DFT results

We ran r²SCAN on O vacancy decorated with 2 F atoms near the amorphous HfO₂/amorphous SiO₂ interface (within non-crystalline HfO₂, 2.7 Å from interface no. 1) (remark: one site in one model; the glass itself may hold the carrier; includes a wider rearrangement of the stack; involves a charge at which the stack's own anions bond to each other; the same calculation in HSE06 missed its lab check) and found that its +2/0 trap level above the valence band edge of amorphous HfO₂ is 0.28 eV.